First-principles data

Compound & System & Method & Remark & ⁶⁷Zn quadrupolar coupling constant C_Q [MHz] \\
\hline
amorphous In-Ga-Zn oxide (In:Ga:Zn = 2:1:3) & Zn atom (bonded to 4 O and 1 H; to 4 O without the defect; 1.78 Å from the defect) at interstitial H (charge -1; as H on metal; nearest metals Zn at 1.7 Å, Zn at 1.8 Å, Zn at 1.9 Å, Ga at 3.5 Å and In at 3.5 Å) & HSE06 on r²SCAN geometries & such values missed their lab check; a learned potential made the glass; usually not the lowest form at this charge; includes a lasting rearrangement of the glass & -14.7 \\
amorphous gallium zinc oxide with an atomic Ga:Zn ratio of 1:5 & Zn atom (bonded to 4 O at 1.94 to 2.02 Å) (the lower in coupling of 2 such), defect-free, quenched sample 6 & HSE06 on r²SCAN geometries & such values missed their lab check; a learned potential made the glass & 10.6 \\